Computed values

compound	space group	functional	result
Li3LaBi2S6	C2/m	r²SCAN	electron mass (at 4° from the normal to the ab plane) 3.5 m_e; electron mass (across that direction) 0.51 m_e
CrLi$_6$F$_{12}$	R$\bar{3}$	r²SCAN	electron mass (in the ab plane) 39 m_e; electron mass (along c) 48 m_e